Calculated properties

Formula & Case & Functional & Remark & Result \\
\hline
freestanding (011)-oriented HfO$_{2}$ thin film 4 cation layers thick, cut from the ferroelectric orthorhombic Pca2_1 phase & polar axis c, with 3 H2O taken up on each face and 1 × (H⁺ taken off on the positive face and H⁺ added on the negative face) per 37 Å² cell & r²SCAN+rVV10 & not checked against measurements & average bond length of 3-fold coordinated O at the negative polar surface 2.09 Å; average net Bader charge of O with 3 cation neighbors at the P− surface -1.31 e; average bond length of OH coordinated to 1 cation on the negatively polarized surface 2.08 Å; average Bader charge q$_{B}$ of OH attached to 1 cation on the negatively polarised face -0.67 e; mean bond length ⟨d⟩ between OH and its 2 cation neighbours on the face with negative bound charge 2.20 Å; average Bader charge q$_{B}$ of OH bridging 2 cations on the negatively polarised face -0.71 e \\
T-phase (P42/nmc) Hf$_{0.5}$Zr$_{0.5}$O$_{2}$ (101) film with 5 layers of metal ions and vacuum on both sides & indexed on a 3.6 × 3.6 × 5.2 Å cell, Hf and Zr in alternate planes, in-plane lattice relaxed, with areas as cut, bare & r²SCAN+rVV10 & not checked against measurements & average M–O_3c bond length at the lower-vacuum-level surface 2.18 Å; mean net Bader charge of O with 3 nearest-neighbor cations at the face with the lower E$_{vac}$ -1.34 e; average M–O_4c bond length at the lower-vacuum-level surface 2.18 Å; mean net Bader charge of O with 4 nearest-neighbor cations at the face with the lower E$_{vac}$ -1.34 e \\
freestanding (110)-oriented monoclinic ZrO$_{2}$ (P21/c) thin film with a thickness of 8 cation layers & with 2 × (O replaced by 2 F) on each face per 39 Å² cell & r²SCAN+rVV10 & not checked against measurements & ⟨M–O⟩ bond length of 3-coordinated surface O atoms 2.09 Å; mean Bader charge q$_{B}$ of μ_3-O at the surface -1.30 e \\